Calculated properties

We ran a mean-field microkinetic model on optB88-vdW//rev-vdW-DF2 (worse than guessing on published processes) on two-step rhodium thermal ALD on a Rh(111) substrate with a Rh(hfacac)(CO)$_2$–HCOOH pulse sequence (doses: 10 Pa for 2 s then 100 Pa for 10 s, with 5 s purges, hfac: hexafluoroacetylacetonate) (remark: this model missed its lab check; the model has no sink for the precursor's carbon, so any that stays limits growth; no growth of Rh, with solid C favoured; that may be false, as this functional puts deposition too far uphill) and found that its net Rh growth per cycle at 100 °C is 0.013 atoms/nm² and its net Rh growth per cycle at 200 °C is 0.036 atoms/nm².